Computed values

gas-phase reaction WOCl4 + HN(CH3)2 → WO(N(CH3)2)Cl3 + HCl
functional: ωB97X-D3(BJ)
R_W–Cl (reacting bond in reactant 1): 2.28 Å
MBO(W–Cl) for the reacting bond in the first reactant: 1.10
Hirshfeld charge q_W in reactant 1: 0.69 e
r(H-N) for the reacting bond of reactant 2: 1.01 Å
H-N Mayer BO (reacting bond, reactant 2): 0.98

the reactant complex of the gas-phase protolysis WCl4F + HF → WCl3F2 + HCl, doublet
functional: ωB97X-D3(BJ)
length of the W–Cl bond that is cleaved in the reaction: 2.35 Å
Mayer bond order (MBO) of the W–Cl bond cleaved during the reaction: 0.94
length of the H–F bond that is cleaved in the reaction: 0.95 Å
Mayer bond order (MBO) of the H–F bond cleaved during the reaction: 0.89
W–F distance (bond formed in the reaction): 2.39 Å
Mayer bond order of the W–F bond formed in the reaction: 0.21